Computed values

crystal  space group  method  remark  total energy with respect to the Immm structure [meV per atom]
Ti3Mo  Cmcm  rVV10  doubtful: it includes the strain energy of another functional's geometry  16.26
RuTi$_3$  P4/mmm, #123  HSE  doubtful: it includes the strain energy of another functional's geometry  47.24